DFT results

| Crystal | Symmetry | Theory | Result |
|---|---|---|---|
| Rh2ZrSi | Cmcm | r2SCAN | unscreened plasma energy of free electrons 3.70 eV; least unscreened plasma energy over polarisations 2.81 eV; sunlight absorbed by an opaque piece 44 %; daylight through a 10 nm film 19 %; mean interband ε2 from 800 to 2500 nm 32 |
| ZrMn4P2 | P4_2/mnm, tetragonal | r2SCAN | unscreened plasma energy of free electrons 2.09 eV; least unscreened plasma energy over polarisations 1.95 eV; lowest plasmon 20.40 eV; sunlight absorbed by an opaque piece 45 %; daylight through a 10 nm film 21 %; width of hyperbolic range 0.00 eV |